Computed values

Calculations on a substitutional Ta impurity at the Hf site in o-HfO2 in Pca2_1, #29 (μ_tot(q = +1) = 0 μB, μ_tot(q = 0) = 1 μB) with r²SCAN (remark: such values missed their lab check) yield an E_rel (q = +1, from the q = 0 geometry) of 0.84 eV, a Huang–Rhys S of the final charge state +1 after a vertical transition at the geometry of charge state 0 of 16, an effective harmonic phonon energy of the q = +1 potential energy curve in the +1/0 configuration coordinate diagram of 46 meV, an E_rel (q = 0, from the q = +1 geometry) of 0.76 eV, a Huang–Rhys S of the final charge state 0 after a vertical transition at the geometry of charge state +1 of 15 and an effective harmonic phonon energy of the q = 0 potential energy curve in the +1/0 configuration coordinate diagram of 43 meV.